Computed values

When the (11-20) ZrSiC2 surface (P3m1) (5.0 Å film) is calculated with r²SCAN+SOC, the workfunction is 3.56 eV.